Relaxed structures from a DFT study of one Cs atom on free-standing monolayer 1T-ZrS2 with two S vacancies, one in each face and as close as they can be

They can include metastable forms and reference structures, such as a clean host or a free molecule. Learned potentials proposed many of the starting structures, and made any amorphous part.

A slab (CsS30Zr16, net moment 1 μB), relaxed in r2SCAN+rVV10:
47
Lattice="14.7135 0 0 -7.3568 12.7423 0 0 0 17" pbc="T T F"
S 4.771 2.756 6.028
S 0.854 2.575 6.125
S 11.82 2.693 6.128
S 8.24 8.893 6.128
S -4.703 12.198 6.125
S -0.984 5.826 6.188
S 2.773 5.831 6.157
S 10.041 5.799 6.227
S -2.805 8.98 6.187
S 0.884 9.007 6.214
S -0.922 12.231 6.158
S 8.288 2.678 6.283
S 6.461 5.842 6.283
S 4.561 9.072 6.32
S 2.779 12.159 6.32
Zr 2.981 1.724 7.213
Zr 13.614 1.89 7.502
Zr 8.441 10.848 7.502
Zr 0.91 4.807 7.572
Zr -0.963 7.941 7.624
Zr 2.689 7.872 7.644
Zr -2.741 11.13 7.572
Zr 0.803 11.138 7.644
Zr 6.498 1.605 7.702
Zr 10.07 1.593 7.723
Zr 4.637 4.828 7.702
Zr 11.869 4.853 7.692
Zr 6.413 7.927 7.722
Zr 10.136 7.855 7.692
Zr 8.267 4.775 7.797
Zr 4.305 10.982 7.927
S 12.153 0.506 8.981
S 4.435 0.572 8.959
S 2.711 3.559 8.958
S 6.513 10.274 8.981
S -0.873 3.672 9.115
S 0.875 6.842 9.087
S -0.996 10.082 9.087
S -4.615 10.154 9.114
S 8.248 0.506 9.177
S 6.396 3.695 9.193
S 10.128 3.695 9.197
S -2.744 6.913 9.183
S 4.56 6.893 9.176
S 8.261 6.926 9.196
S 2.599 9.997 9.273
Cs 1.371 0.806 10.972
